Calculated properties

Crystal & Symmetry & System & Theory & Remark & Result \\
\hline
Cd$_3$Hg$_3$S$_2$Te$_4$ & P3m1, No. 156 & - & PET-OMat-S (machine-learned potential) & without LO-TO splitting & highest optical phonon frequency at Γ 252 1/cm \\
CeBiTe & P4/nmm, No. 129 & on the lattice of LaBiTe & DFT-LDA & - & maximum local spin moment 0.812 μ_B \\
Cd2SnSiAs4 & I-42m & - & DFT (PBEsol) & - & V/N 26 Å^3/atom \\
GeSc$_4$Se$_7$ & P$\bar{3}$m1, No. 164 & +2.25% uniaxial strain along [11-20], other dimensions held & HSE06 hybrid DFT & - & theoretical band gap E$_g$ 1.7 eV \\
V2Pt2Se7Te & P3m1 & no spin & r2SCAN+D3(BJ) & - & lattice parameter along the a axis 3.576 angstrom; lattice parameter c 23.68 angstrom; mass per unit volume 7.424 g/cm^3; average nearest-neighbor distance ⟨d$_{NN}$⟩ 2.514 angstrom \\
AgAuS$_2$ & C2/m, No. 12 & +2.25% biaxial strain in the (010) plane & r2SCAN+D3(BJ) & - & V/N 21 Å^3/atom \\
V$_5$CrRu$_4$ & P4/mmm, No. 123 & - & rev-vdW-DF2 & - & E$_f$ -0.2 eV per atom \\
Se2S & P1 & -1.2% biaxial strain in the (001) plane & HSE06+D3 & - & V/N 32 Å^3/atom \\
ordered CuZn$_{0.5}$Cd$_{0.5}$GaS$_3$ & P1, No. 1 & - & evGW0@PBEsol & - & theoretical band gap E$_g$ 1.3 eV \\
HfZrC2 & P3m1 & - & WC & doubtful: it includes the strain energy of another functional's geometry & energy per atom referenced to the P63/mmc atomic arrangement 8.195 meV per atom \\
Fe3Ir4Si & I4/mmm & - & HISS & - & V/N 13 Å^3/atom \\
ordered Ba$_{0.75}$Ca$_{0.25}$Te & P4/mmm, No. 123 & - & r2SCAN meta-GGA & - & Debye temperature Θ$_D$ from the average sound velocity 189.4 K \\
C$_6$H$_8$I$_4$Hg$_2$N$_2$ & P$\bar{1}$, No. 2 & at 8 GPa & rVV10 & - & V/N 13 Å^3/atom \\
Cu$_2$AgSb & P4/mmm, No. 123 & - & MS0 & - & V/N 16 Å^3/atom \\
MnIrNiAl & Pmmm, No. 47 & - & r2SCAN meta-GGA & doubtful: it relaxed to a cell whose proportions differ from the given one's by over 8%; without LO-TO splitting & highest optical phonon frequency at Γ 365 1/cm \\
Mg$_4$Sn$_3$S$_7$ & Imm2, No. 44 & - & r2SCAN meta-GGA & - & E$_f$ -1.1 eV per atom \\